First-principles data

K2CrF8 (space group #12) by r²SCAN → m_e* along c 6.5 m₀
Cs6Br3Cl2 (space group #12) by r²SCAN+rVV10 → electron effective mass along a direction 2° from [100] 1.1 m₀, electron effective mass at 2° from c* 1.9 m₀, electron effective mass along the b axis 2.5 m₀
KF5 (space group #2) by r²SCAN → electron effective mass at 22° from [11−1] 1.4 m₀, electron effective mass m_e* (9° off the b-axis) 20 m₀
NaCu2(SeO4)2(OH)2 (space group #12) by r²SCAN → electron effective mass along the b axis 1.6 m₀, electron effective mass at 5° from [101] 33 m₀
Rb2BiMg3F12 (space group #166) by r²SCAN → in-plane electron effective mass m*_ab 36 m₀
LiAg2PbF8 (space group #1) by r²SCAN → electron effective mass at 9° from [1−1−1] 2.0 m₀, electron effective mass at 18° from [1−11] 4.5 m₀, electron effective mass at 24° from [11−1] 25 m₀
RbMnH2Cl8 (space group #2) by r²SCAN+U+rVV10 → electron effective mass along a direction 3° from [100] 0.59 m₀, electron effective mass m_e* (8° off the b-axis) 8.2 m₀
NaFe2Br8 (space group P-1) by r²SCAN+U+rVV10 → electron effective mass at 12° from [01−1] 48 m₀
In2CrSnBr6 (space group #2) by r²SCAN+U+rVV10 → electron effective mass at 21° from [11−1] 0.47 m₀, electron effective mass at 19° from [011] 3.5 m₀, electron effective mass along a direction 9° from [100] 6.7 m₀
Rb8Br4Cl3 (space group #12) by r²SCAN+rVV10 → electron effective mass at 3° from c* 1.9 m₀, conduction-band effective mass normal to that direction 0.70 m₀
Sc6AtO12 (space group #148) by r²SCAN → in-plane electron effective mass m*_ab 48 m₀, m_e* along c 34 m₀
Fr2CuF8 (space group #139) by r²SCAN → in-plane electron effective mass m*_ab 47 m₀
RbLiBiF6 (space group P-31c) by r²SCAN → in-plane electron effective mass m*_ab 6.9 m₀, m_e* along c 35 m₀
PtAuSbO6 (space group #15) by r²SCAN → electron effective mass at 26° from [101] 0.32 m₀, electron effective mass along the b axis 0.86 m₀, electron effective mass at 5° from [10−1] 3.1 m₀
LaRuSbO6 (space group #149) by r²SCAN → in-plane electron effective mass m*_ab 2.8 m₀
K6Co3Cl14 (space group P1) by r²SCAN+U+rVV10 → a-axis electron effective mass 16 m₀
Na3GdF7 (space group P1) by r²SCAN → effective electron mass along c* 1.4 m₀
Rb4RuO5 (space group #5) by r²SCAN → electron effective mass at 9° from [10−1] 11 m₀, electron effective mass at 18° from [101] 28 m₀, electron effective mass along the b axis 44 m₀
Rb2LiHg3F12 (space group #148) by r²SCAN → in-plane electron effective mass m*_ab 23 m₀, m_e* along c 15 m₀
FrPoF6 (space group #166) by r²SCAN → in-plane electron effective mass m*_ab 7.7 m₀, m_e* along c 8.7 m₀
Rb2Cu3Br8 (space group #2) by r²SCAN+rVV10 → electron effective mass along a direction 4° from [100] 2.7 m₀, electron effective mass at 15° from c* 38 m₀, electron effective mass m_e* (15° off the b-axis) 45 m₀
MnGeO3 (space group #51) by r²SCAN+U → electron effective mass along the b axis 0.30 m₀, a-axis electron effective mass 0.35 m₀, m_e* along c 0.40 m₀
K8Br4Cl3 (space group #12) by r²SCAN+rVV10 → electron effective mass along a direction 7° from [100] 1.4 m₀, conduction-band effective mass normal to that direction 0.84 m₀
BiMnO3 (space group Pnma) by r²SCAN+U → electron effective mass along the b axis 0.55 m₀, a-axis electron effective mass 3.8 m₀, m_e* along c 5.1 m₀
NaCoCl4 (space group #2) by r²SCAN+U → electron effective mass at 11° from [10−1] 6.7 m₀, electron effective mass at 28° from the normal to the bc plane 18 m₀, electron effective mass at 15° from [1−11] 43 m₀
Ca5P3 (space group I4/mcm) by r²SCAN+rVV10 → in-plane electron effective mass m*_ab 0.64 m₀, m_e* along c 1.4 m₀
Ba5TaN4F2 (space group #38) by r²SCAN → m_e* along c 1.1 m₀, electron effective mass along the b axis 1.3 m₀, a-axis electron effective mass 2.4 m₀
La7TcCl12 (space group #148) by r²SCAN+rVV10 → in-plane electron effective mass m*_ab 47 m₀, m_e* along c 0.85 m₀
PuBr2Cl3 (space group Cm) by r²SCAN+rVV10 → electron effective mass at 16° from the normal to the bc plane 22 m₀, effective mass m_n* for electrons 16° away from the c axis 25 m₀
Li2IrO3 (space group #2) by r²SCAN → electron effective mass at 15° from [101] 3.0 m₀, effective mass of electrons (5° from the normal to the a–c plane) 7.6 m₀, electron effective mass at 13° from [10−1] 22 m₀
Cs8Au3Br4 (space group #12) by r²SCAN+rVV10 → electron effective mass along the b axis 0.40 m₀, a-axis electron effective mass 1.8 m₀
CaY3Ti4O12 (space group P1) by r²SCAN+U → electron effective mass at 4° from [110] 2.6 m₀, electron effective mass at 12° from [1−10] 9.0 m₀, electron effective mass at 10° from c* 20 m₀